[r2SCAN+rVV10] trigonal GdHBrCl (space group P3̄m1, no. 164), Mössbauer signal from 155Gd nuclei: isomer shift against a source in SmPd3 (Gd) = 0.60 mm/s, quadrupole coupling (Gd) = 4.96 mm/s, field gradient Vzz (Gd) = 11.3 ×10²¹ V/m², field gradient's asymmetry (Gd) = 0.00
[DFT-r2SCAN] tetragonal SrGd₂Al₂O₇ (space group I4/mmm, no. 139), Mössbauer signal from 155Gd nuclei: isomer shift against a source in SmPd3 (Gd) = 0.57 mm/s, quadrupole coupling (Gd) = -9.04 mm/s, field gradient Vzz (Gd) = -20.5 ×10²¹ V/m², field gradient's asymmetry (Gd) = 0.00
[DFT-r2SCAN] LiCaGdS3 (space group C2/m), 155Gd Mössbauer spectrum: isomer shift against a source in SmPd3 (Gd) = 0.48 mm/s, quadrupole coupling (Gd) = 0.30 mm/s, field gradient Vzz (Gd) = 0.69 ×10²¹ V/m², field gradient's asymmetry (Gd) = 0.38
[DFT-r2SCAN] orthorhombic GdAuZn₂ (space group Cmcm, no. 63), Mössbauer signal from 155Gd nuclei: isomer shift against a source in SmPd3 (Gd) = 0.42 mm/s, quadrupole coupling (Gd) = 3.81 mm/s, field gradient Vzz (Gd) = 8.67 ×10²¹ V/m², field gradient's asymmetry (Gd) = 0.13
[DFT-r2SCAN] trigonal NaEuGdH₆ (space group P3, no. 143), Mössbauer signal from 155Gd nuclei: isomer shift against a source in SmPd3 (Gd) = 0.47 mm/s, quadrupole coupling (Gd) = -4.08 mm/s, field gradient Vzz (Gd) = -9.26 ×10²¹ V/m², field gradient's asymmetry (Gd) = 0.00
[DFT-r2SCAN] cubic GdCu₂In (space group Fm3̄m, no. 225), Mössbauer signal from 155Gd nuclei: isomer shift against a source in SmPd3 (Gd) = 0.42 mm/s, quadrupole coupling (Gd) = -0.02 mm/s
[r2SCAN+rVV10] cubic Cs₂LiGdI₆ (space group Fm3̄m, no. 225), Mössbauer signal from 155Gd nuclei: isomer shift against a source in SmPd3 (Gd) = 0.54 mm/s, quadrupole coupling (Gd) = 0.00 mm/s
[r2SCAN+rVV10] trigonal Gd₂TeS₂ (space group P3̄m1, no. 164), Mössbauer signal from 155Gd nuclei: isomer shift against a source in SmPd3 (Gd) = 0.55 mm/s, quadrupole coupling (Gd) = 2.08 mm/s, field gradient Vzz (Gd) = 4.73 ×10²¹ V/m², field gradient's asymmetry (Gd) = 0.01
[DFT-r2SCAN] monoclinic Gd₂Ti₄O₁₁ (space group C2/c, no. 15), Mössbauer signal from 155Gd nuclei: isomer shift against a source in SmPd3 (Gd) = 0.58 mm/s, quadrupole coupling (Gd) = -3.57 mm/s, field gradient Vzz (Gd) = -8.11 ×10²¹ V/m², field gradient's asymmetry (Gd) = 0.89
[r2SCAN+rVV10] monoclinic Tl₃GdBr₆ (space group C2, no. 5), Mössbauer signal from 155Gd nuclei: isomer shift against a source in SmPd3 (Gd) = 0.53 mm/s, quadrupole coupling (Gd) = 0.45 mm/s, field gradient Vzz (Gd) = 1.03 ×10²¹ V/m², field gradient's asymmetry (Gd) = 0.82
[r2SCAN+rVV10] tetragonal CsGdTe₄ (space group P4/nbm, no. 125), Mössbauer signal from 155Gd nuclei: isomer shift against a source in SmPd3 (Gd) = 0.61 mm/s, quadrupole coupling (Gd) = 1.58 mm/s, field gradient Vzz (Gd) = 3.59 ×10²¹ V/m², field gradient's asymmetry (Gd) = 0.00
[DFT-r2SCAN] tetragonal LaGdO₂Cl₂ (space group P4mm, no. 99), Mössbauer signal from 155Gd nuclei: isomer shift against a source in SmPd3 (Gd) = 0.57 mm/s, quadrupole coupling (Gd) = 6.37 mm/s, field gradient Vzz (Gd) = 14.5 ×10²¹ V/m², field gradient's asymmetry (Gd) = 0.00
[DFT-r2SCAN] Gd2MoO6 (space group I41/acd), 155Gd Mössbauer spectrum: isomer shift against a source in SmPd3 (Gd) = 0.54 mm/s, quadrupole coupling (Gd) = 4.30 mm/s, field gradient Vzz (Gd) = 9.78 ×10²¹ V/m², field gradient's asymmetry (Gd) = 0.52
[r2SCAN+rVV10] trigonal GdRhI (space group P3̄m1, no. 164), Mössbauer signal from 155Gd nuclei: isomer shift against a source in SmPd3 (Gd) = 0.37 mm/s, quadrupole coupling (Gd) = -2.89 mm/s, field gradient Vzz (Gd) = -6.57 ×10²¹ V/m², field gradient's asymmetry (Gd) = 0.01
[DFT-r2SCAN] tetragonal GdZnAsO (space group P4/nmm, no. 129), Mössbauer signal from 155Gd nuclei: isomer shift against a source in SmPd3 (Gd) = 0.53 mm/s, quadrupole coupling (Gd) = 6.93 mm/s, field gradient Vzz (Gd) = 15.7 ×10²¹ V/m², field gradient's asymmetry (Gd) = 0.00
[DFT-r2SCAN] orthorhombic perovskite GdRuO₃, Mössbauer signal from 155Gd nuclei: isomer shift against a source in SmPd3 (Gd) = 0.58 mm/s, quadrupole coupling (Gd) = -6.52 mm/s, field gradient Vzz (Gd) = -14.8 ×10²¹ V/m², field gradient's asymmetry (Gd) = 0.02
[DFT-r2SCAN] hexagonal GdAg₂Zn₃ (space group P6/mmm, no. 191), Mössbauer signal from 155Gd nuclei: isomer shift against a source in SmPd3 (Gd) = 0.49 mm/s, quadrupole coupling (Gd) = 3.39 mm/s, field gradient Vzz (Gd) = 7.71 ×10²¹ V/m², field gradient's asymmetry (Gd) = 0.00
[DFT-r2SCAN] monoclinic NaGd(SO₄)₂ (space group P2₁/m, no. 11), Mössbauer signal from 155Gd nuclei: isomer shift against a source in SmPd3 (Gd) = 0.62 mm/s, quadrupole coupling (Gd) = 4.50 mm/s, field gradient Vzz (Gd) = 10.2 ×10²¹ V/m², field gradient's asymmetry (Gd) = 0.59
[DFT-r2SCAN] scheelite GdNbO₄, Mössbauer signal from 155Gd nuclei: isomer shift against a source in SmPd3 (Gd) = 0.56 mm/s, quadrupole coupling (Gd) = -1.93 mm/s, field gradient Vzz (Gd) = -4.37 ×10²¹ V/m², field gradient's asymmetry (Gd) = 0.00
[DFT-r2SCAN] tetragonal GdCo₂B₂C (space group I4/mmm, no. 139), Mössbauer signal from 155Gd nuclei: isomer shift against a source in SmPd3 (Gd) = 0.53 mm/s, quadrupole coupling (Gd) = 6.12 mm/s, field gradient Vzz (Gd) = 13.9 ×10²¹ V/m², field gradient's asymmetry (Gd) = 0.00
[DFT-r2SCAN] hexagonal Gd₃NiAlS₇ (space group P6₃, no. 173), Mössbauer signal from 155Gd nuclei: isomer shift against a source in SmPd3 (Gd) = 0.57 mm/s, quadrupole coupling (Gd) = -5.13 mm/s, field gradient Vzz (Gd) = -11.6 ×10²¹ V/m², field gradient's asymmetry (Gd) = 0.36
[DFT-r2SCAN] GdIn (space group P4/mmm), 155Gd Mössbauer spectrum: isomer shift against a source in SmPd3 (Gd) = 0.39 mm/s, quadrupole coupling (Gd) = 0.46 mm/s, field gradient Vzz (Gd) = 1.05 ×10²¹ V/m², field gradient's asymmetry (Gd) = 0.00
[DFT-r2SCAN] orthorhombic GdNiIn₂ (space group Cmcm, no. 63), Mössbauer signal from 155Gd nuclei: isomer shift against a source in SmPd3 (Gd) = 0.45 mm/s, quadrupole coupling (Gd) = 4.28 mm/s, field gradient Vzz (Gd) = 9.73 ×10²¹ V/m², field gradient's asymmetry (Gd) = 0.82
[DFT-r2SCAN] orthorhombic GdY₂Mg₃Pd₂Ag (space group Amm2, no. 38), Mössbauer signal from 155Gd nuclei: isomer shift against a source in SmPd3 (Gd) = 0.22 mm/s, quadrupole coupling (Gd) = 2.07 mm/s, field gradient Vzz (Gd) = 4.70 ×10²¹ V/m², field gradient's asymmetry (Gd) = 0.49